DFT results

With r²SCAN, we obtain for ZnAg₃Ba₆ [P2₁/m] a volume of 43.3 Å³/atom.
With r²SCAN, we obtain for SrBi2F11 [Ibam] a reflectance (450 nm) of 7 %, a reflectance (550 nm) of 4 %, a reflectance (633 nm) of 3 % and a reflectance (650 nm) of 3 %.
With r²SCAN, we obtain for InTiSc [Cmcm] a field gradient Vzz (Sc) of 1.11 ×10²¹ V/m², a field gradient's asymmetry (Sc) of 0.51, a quadrupole coupling size (Sc) of 5.93 MHz, a highest NQR line (Sc) of 1.24 MHz, a field gradient Vzz (Ti) of -1.97 ×10²¹ V/m² and a field gradient's asymmetry (Ti) of 0.73.
Calculations on MgIn2Te4 [R-3m] with r²SCAN+rVV10 yield a quadrupole coupling size (In) of 171 MHz and a highest NQR line (In) of 28.5 MHz.
Calculations on Hg2Mn3O8 [C2/m] with r²SCAN+U yield an electron mass (at 4° from c) of 1.3 m_e, an electron mass (along b) of 1.5 m_e and an electron mass (at 4° from the normal to the bc plane) of 1.9 m_e.
Calculations on SrRh3B2 [P6/mmm] with r²SCAN yield a unscreened plasma energy of free electrons of 3.69 eV, a least unscreened plasma energy over polarisations of 3.20 eV, a lowest plasmon of 12.66 eV, a plasmonic quality −ε1/ε2 at 633 nm of 0.05, a sunlight absorbed by an opaque piece of 48 % and a daylight through a 10 nm film of 31 %.
With r²SCAN+U+rVV10 shifted to the HSE06 gap, we obtain for Mn₂TlCs₂Cl₇ [I4/mmm] an onset of direct absorption at 1 per μm of 5.52 eV, a computed onset above band gap of 0.07 eV, an onset of direct absorption at 10 per μm of 5.71 eV, a direct absorption at 589 nm of 0.00 per μm and an efficiency of an ideal solar cell 0.5 μm thick by direct absorption of 0.0 %.
Calculations on InCsO₂ [I4̄2d] with r²SCAN yield a mean electron mass of 0.37 m_e.
With r²SCAN, we obtain for ZnBa₂Si₂O₇ [C2/c] a gap slope with pressure of 64.2 meV/GPa, a computed gap slope with log volume of -5.36 eV, a computed least direct gap slope with log volume of -4.26 eV and a hydrostatic bulk modulus of 83.5 GPa.
With r²SCAN, we obtain for MoW₃ [P2/m] an elastic constant (C11) of 497 GPa, an elastic constant (C12) of 217 GPa, an elastic constant (C13) of 215 GPa, an elastic constant (C22) of 506 GPa, an elastic constant (C23) of 205 GPa and an elastic constant (C33) of 506 GPa.
Calculations on Nb₄BiSe₈ [Imm2] with r²SCAN yield a volume of 24.0 Å³/atom.
Calculations on CoAgCa₂N₂ [Pmmm] with r²SCAN shifted to the HSE06 gap yield a computed onset above band gap of 0.19 eV, an onset of direct absorption at 10 per μm of 1.39 eV, a direct absorption at 589 nm of 20 per μm and an efficiency of an ideal solar cell 0.5 μm thick by direct absorption of 28.3 %.